| crystal | system | theory | remark | result |
|---|---|---|---|---|
| non-crystalline Ga-Zn oxide of metal composition Ga:Zn = 1:2 | O atom (bonded to 1 Ga and 3 Zn; 3.63 Å from the defect) at an O vacancy holding one H (charge -1; as H on metal; the missing O was bonded to 4 Zn; nearest metals Zn at 1.6 Å, Zn at 1.8 Å, Zn at 1.9 Å, Zn at 2.1 Å and Zn at 2.9 Å) | r²SCAN | not checked against measurements; a learned potential made the glass; it may ionize in a larger cell; metals trap two of the electrons, and in HSE06 such forms are almost never as stable as charge +1; without the cell's charged background, about 0.2 eV higher per unit of positive charge; with the core hole its sign may differ | initial-state chemical shift of the O 1s binding energy from its mean in the defect-free film 0.25 eV; initial-state O 1s core-level shift (CLS) from the same atom's binding energy in the pristine structure -0.23 eV |
| amorphous In-Ga-Zn oxide (In:Ga:Zn = 5:1:3) | O atom (bonded to 2 In and 1 Zn; to 1 In and 2 Zn without the defect; 2.67 Å from the defect) at interstitial H (charge -1; as H on metal; nearest metals Zn at 1.7 Å, In at 1.9 Å, In at 2.9 Å, Zn at 3.1 Å and In at 3.5 Å) | r²SCAN | not checked against measurements; a learned potential made the glass; usually not the lowest form at this charge; includes a lasting rearrangement of the glass; without the cell's charged background, about 0.2 eV higher per unit of positive charge; with the core hole its sign may differ | initial-state chemical shift of the O 1s binding energy from its mean in the defect-free film -0.26 eV; initial-state O 1s core-level shift (CLS) from the same atom's binding energy in the pristine structure 0.09 eV |
| InGaZnO4 quenched into the amorphous state at 3 K ps⁻¹ | O atom (bonded to 2 In, 1 Ga and 1 Zn; 3.31 Å from the defect) at interstitial H (charge -1; as H on metal; nearest metals Zn at 1.6 Å, In at 1.8 Å, In at 3.4 Å, In at 3.4 Å and Zn at 3.4 Å) | r²SCAN | not checked against measurements; a learned potential made the glass; usually not the lowest form at this charge; includes a lasting rearrangement of the glass; without the cell's charged background, about 0.2 eV higher per unit of positive charge; with the core hole its sign may differ | initial-state chemical shift of the O 1s binding energy from its mean in the defect-free film 0.06 eV; initial-state O 1s core-level shift (CLS) from the same atom's binding energy in the pristine structure 0.26 eV |
| amorphous phase of In-Ga-Zn-O with 1:3:6 cation stoichiometry | O atom (bonded to 1 Ga and 3 Zn; 2.67 Å from the defect) at an O vacancy (charge +2; the missing O was bonded to 1 Ga and 3 Zn; nearest metals Zn at 2.2 Å, Ga at 2.5 Å, Zn at 2.6 Å, Zn at 2.7 Å and Zn at 3.4 Å) | r²SCAN | not checked against measurements; a learned potential made the glass; without the cell's charged background, about 0.2 eV higher per unit of positive charge; with the core hole its sign may differ | initial-state chemical shift of the O 1s binding energy from its mean in the defect-free film 0.57 eV; initial-state O 1s core-level shift (CLS) from the same atom's binding energy in the pristine structure 0.74 eV |
| amorphous In-Zn oxide (In:Zn = 1:2) | O atom (bonded to 2 In and 2 Zn; 3.42 Å from the defect) at interstitial H (charge -1; as a hydroxyl; nearest metals Zn at 2.3 Å, Zn at 2.4 Å, Zn at 2.5 Å, In at 2.8 Å and Zn at 3.0 Å) | r²SCAN | not checked against measurements; a learned potential made the glass; metals trap two of the electrons, and in HSE06 such forms are almost never as stable as charge +1; without the cell's charged background, about 0.2 eV higher per unit of positive charge; with the core hole its sign may differ | initial-state chemical shift of the O 1s binding energy from its mean in the defect-free film -0.04 eV; initial-state O 1s core-level shift (CLS) from the same atom's binding energy in the pristine structure -0.16 eV |
| amorphous phase of In-Ga-Zn-O with 1:1:2 cation stoichiometry | O atom (bonded to 1 In, 1 Ga and 1 Zn; 3.10 Å from the defect) at an O vacancy (charge +2; the missing O was bonded to 1 Ga and 2 Zn; nearest metals Zn at 1.9 Å, Zn at 2.1 Å, Ga at 2.6 Å, Ga at 3.1 Å and Zn at 3.2 Å) | r²SCAN | not checked against measurements; a learned potential made the glass; without the cell's charged background, about 0.2 eV higher per unit of positive charge; with the core hole its sign may differ | initial-state chemical shift of the O 1s binding energy from its mean in the defect-free film -0.25 eV; initial-state O 1s core-level shift (CLS) from the same atom's binding energy in the pristine structure 0.23 eV |
| amorphous phase of In-Ga-Zn-O with 1:2:1 cation stoichiometry | O atom (bonded to 2 In and 1 Ga; 3.96 Å from the defect) at an O vacancy holding one H (charge -1; as H on metal; the missing O was bonded to 2 In and 1 Ga; nearest metals Ga at 1.6 Å, In at 1.9 Å, In at 2.3 Å, In at 3.2 Å and Zn at 3.3 Å) | r²SCAN | not checked against measurements; a learned potential made the glass; metals trap two of the electrons, and in HSE06 such forms are almost never as stable as charge +1; without the cell's charged background, about 0.2 eV higher per unit of positive charge; with the core hole its sign may differ | initial-state chemical shift of the O 1s binding energy from its mean in the defect-free film -0.52 eV; initial-state O 1s core-level shift (CLS) from the same atom's binding energy in the pristine structure 0.14 eV |
| amorphous phase of In-Ga-Zn-O with 3:1:2 cation stoichiometry | O atom (bonded to 3 In; 2.96 Å from the defect) at interstitial H (charge -1; as H on metal; nearest metals In at 1.7 Å, Ga at 2.9 Å, In at 3.0 Å, In at 3.4 Å and In at 3.4 Å) | r²SCAN | not checked against measurements; a learned potential made the glass; usually not the lowest form at this charge; without the cell's charged background, about 0.2 eV higher per unit of positive charge; with the core hole its sign may differ | initial-state chemical shift of the O 1s binding energy from its mean in the defect-free film 0.21 eV; initial-state O 1s core-level shift (CLS) from the same atom's binding energy in the pristine structure -0.03 eV |
| non-crystalline In-Zn oxide of metal composition In:Zn = 1:1 | O atom (bonded to 1 In and 2 Zn; to 1 In and 3 Zn without the defect; 2.35 Å from the defect) at interstitial H (charge -1; as a hydroxyl; nearest metals In at 2.6 Å, In at 2.7 Å, In at 2.7 Å, Zn at 2.9 Å and Zn at 3.1 Å) | r²SCAN | not checked against measurements; a learned potential made the glass; metals trap two of the electrons, and in HSE06 such forms are almost never as stable as charge +1; includes a lasting rearrangement of the glass; without the cell's charged background, about 0.2 eV higher per unit of positive charge; with the core hole its sign may differ | initial-state chemical shift of the O 1s binding energy from its mean in the defect-free film -0.18 eV; initial-state O 1s core-level shift (CLS) from the same atom's binding energy in the pristine structure -0.26 eV |
| amorphous phase of In-Ga-Zn-O with 5:1:6 cation stoichiometry | O atom (bonded to 1 In and 3 Zn; 2.77 Å from the defect) at interstitial H (charge -1; as a hydroxyl; nearest metals Zn at 2.4 Å, Zn at 2.5 Å, In at 2.7 Å, Zn at 2.9 Å and Zn at 3.3 Å) | r²SCAN | not checked against measurements; a learned potential made the glass; it may ionize in a larger cell; metals trap two of the electrons, and in HSE06 such forms are almost never as stable as charge +1; without the cell's charged background, about 0.2 eV higher per unit of positive charge; with the core hole its sign may differ | initial-state chemical shift of the O 1s binding energy from its mean in the defect-free film -0.22 eV; initial-state O 1s core-level shift (CLS) from the same atom's binding energy in the pristine structure -0.06 eV |
| amorphous-phase Ga2O3 | O atom (bonded to 3 Ga; 3.11 Å from the defect) at interstitial H (charge -1; as a hydroxyl; nearest metals Ga at 2.4 Å, Ga at 2.4 Å, Ga at 2.8 Å, Ga at 3.0 Å and Ga at 3.3 Å) | r²SCAN | not checked against measurements; a learned potential made the glass; metals trap two of the electrons, and in HSE06 such forms are almost never as stable as charge +1; includes a lasting rearrangement of the glass; without the cell's charged background, about 0.2 eV higher per unit of positive charge; with the core hole its sign may differ | initial-state chemical shift of the O 1s binding energy from its mean in the defect-free film -0.24 eV; initial-state O 1s core-level shift (CLS) from the same atom's binding energy in the pristine structure 0.03 eV |
| non-crystalline Ga-Zn oxide of metal composition Ga:Zn = 1:1 | O atom (bonded to 1 Ga and 2 Zn; 3.21 Å from the defect) at interstitial H (charge -1; as H on metal; nearest metals Zn at 1.7 Å, Zn at 1.9 Å, Ga at 2.4 Å, Ga at 3.2 Å and Zn at 3.3 Å) | r²SCAN | not checked against measurements; a learned potential made the glass; usually not the lowest form at this charge; without the cell's charged background, about 0.2 eV higher per unit of positive charge; with the core hole its sign may differ | initial-state chemical shift of the O 1s binding energy from its mean in the defect-free film -0.20 eV; initial-state O 1s core-level shift (CLS) from the same atom's binding energy in the pristine structure -0.06 eV |
| non-crystalline In-Zn oxide of metal composition In:Zn = 5:1 | O atom (bonded to 4 In; 3.50 Å from the defect) at interstitial H (charge -1; as a hydroxyl; nearest metals In at 2.6 Å, In at 2.7 Å, In at 2.8 Å, In at 2.9 Å and In at 2.9 Å) | r²SCAN | not checked against measurements; a learned potential made the glass; it may ionize in a larger cell; metals trap two of the electrons, and in HSE06 such forms are almost never as stable as charge +1; includes a lasting rearrangement of the glass; without the cell's charged background, about 0.2 eV higher per unit of positive charge; with the core hole its sign may differ | initial-state chemical shift of the O 1s binding energy from its mean in the defect-free film 0.70 eV; initial-state O 1s core-level shift (CLS) from the same atom's binding energy in the pristine structure 0.09 eV |
| amorphous phase of In-Ga-Zn-O with 2:1:1 cation stoichiometry | O atom (bonded to 2 In and 2 Zn; 3.89 Å from the defect) at interstitial H (charge +1; as a hydroxyl; nearest metals Zn at 2.5 Å, Ga at 2.5 Å, In at 2.6 Å, Ga at 2.7 Å and In at 2.8 Å) | r²SCAN | not checked against measurements; a learned potential made the glass; without the cell's charged background, about 0.2 eV higher per unit of positive charge; with the core hole its sign may differ | initial-state chemical shift of the O 1s binding energy from its mean in the defect-free film 0.15 eV; initial-state O 1s core-level shift (CLS) from the same atom's binding energy in the pristine structure 0.13 eV |
| ZrO2 on Al2O3 (both amorphous) | model's only O atom bonded to two Al and two Zr in the amorphous Al2O3 in a stack | PBEsol on HSE06 geometries | atoms' shifts narrowly missed their lab check; one small model of the interface; includes this model's interface dipole | O 1s binding energy shift without final-state screening, with zero at the mean line inside the amorphous ZrO2 film -0.02 eV |
| amorphous phase of In-Ga-Zn-O with 2:1:3 cation stoichiometry | O atom (bonded to 3 In and 1 Zn; 3.03 Å from the defect) at an O vacancy holding two H (charge 0; as two H on metals; the missing O was bonded to 1 In and 2 Zn; nearest metals Zn at 2.2 Å, In at 2.2 Å, Zn at 2.4 Å, In at 2.9 Å and Zn at 3.2 Å) | r²SCAN | not checked against measurements; a learned potential made the glass; with the core hole its sign may differ | initial-state chemical shift of the O 1s binding energy from its mean in the defect-free film 0.11 eV; initial-state O 1s core-level shift (CLS) from the same atom's binding energy in the pristine structure 0.11 eV |